## wurtzite gallium nitride (#186), silver substitutional on gallium, charge +1, spin 3/2, about C3v symmetry, nucleus: N with 4 Ga at 1.93 to 1.96 Å, 4.93 Å from the atom with the most spin, mean of 6 alike
r2SCAN on HSE06 geometries results
¹⁴N quadrupole coupling constant e²qQ/h: 0.18 MHz
spin-up minus spin-down electron count in the atom's Voronoi cell: 0.040 electrons

## wurtzite aluminum nitride, complex of a titanium substitutional on aluminum and a silicon substitutional on aluminum, charge 0, spin 1, about C1 symmetry, nucleus: N with 3 Al at 1.84 to 1.85 Å and 1 Ti at 2.18 Å, 2.18 Å from the atom with the most spin
r2SCAN on HSE06 geometries results
¹⁴N quadrupole coupling constant e²qQ/h: -0.23 MHz
spin-up minus spin-down electron count in the atom's Voronoi cell: 0.039 electrons